antipolar orthorhombic ZrO2 was studied in r²SCAN, where its shear modulus equals 112 GPa and its Young's modulus equals 288 GPa. In experiments on ZrO2 (monoclinic, P21/c), the shear modulus is 96 GPa (polycrystal, 298 K). In experiments on ZrO2 (phase not stated), the Young's modulus is 210 GPa (ceramic, sintered).
Within r²SCAN, Ac4CdP4Te in P3m1 is found to have a shear modulus of 25 GPa and a Young's modulus of 67 GPa.
In4GeTe4 in Pa-3 was studied in r2SCAN+rVV10, where its shear modulus equals 12 GPa and its Young's modulus equals 31 GPa.
Within r2SCAN+U, NaMg7GeV15O32 in P1, no. 1 is found to have a shear modulus of 67 GPa and a Young's modulus of 177 GPa.
Within r²SCAN, CsCl-type CoSi in Pm-3m, no. 221 is found to have a shear modulus of 93 GPa and a Young's modulus of 243 GPa.
Within r2SCAN+rVV10, Ag2CdSiTeSe3 in Cm, no. 8 is found to have a shear modulus of 13 GPa and a Young's modulus of 37 GPa.
Within r²SCAN, Ca3B2N4 in R-3m, no. 166 is found to have a shear modulus of 47 GPa and a Young's modulus of 121 GPa.
Within r2SCAN+rVV10, Mg2SeS in R-3m, no. 166 is found to have a shear modulus of 53 GPa and a Young's modulus of 128 GPa.
Within r²SCAN, Pa2SnO6 in C2/c, no. 15 is found to have a shear modulus of 51 GPa and a Young's modulus of 132 GPa.
CuS2O7 in C2/c, no. 15 was studied in r2SCAN+U+rVV10, where its shear modulus equals 16 GPa and its Young's modulus equals 43 GPa.
Cu4CdZnGe2O8 in P2/c, no. 13 was studied in r²SCAN, where its shear modulus equals 50 GPa and its Young's modulus equals 135 GPa.
Ba2NiPtO6 in P31m was studied in r2SCAN+U, where its shear modulus equals 36 GPa and its Young's modulus equals 95 GPa.
Within r²SCAN, NaCa3GeSe3 in P-42m is found to have a shear modulus of 23 GPa and a Young's modulus of 58 GPa.
LuTe3 in P-1, no. 2 was studied in r2SCAN+D4, where its shear modulus equals 12 GPa and its Young's modulus equals 31 GPa.
MgCr3N4 in Cmmm, no. 65 was studied in r²SCAN, where its shear modulus equals 185 GPa and its Young's modulus equals 446 GPa.
Ca18HfSn11O42 in P1 was studied in r²SCAN, where its shear modulus equals 72 GPa and its Young's modulus equals 185 GPa.